First-principles data

The Lomer edge dislocation in InAs (F-43m) (Burgers vector 1/2⟨110⟩, line along ⟨110⟩, glide plane (001), core structure: 5/7 ring, dipole array with cores 21 Å apart) was studied in r²SCAN (remark: not checked against measurements; the cell has little or no gap, so it may not be converged; the crystal between the cell's cores is strongly sheared), where its shortest In-As bond (at the In core) equals 2.56 Å, its longest In-As bond (at the In core) equals 2.88 Å and its In-In bond length (at the In core) equals 2.76 Å.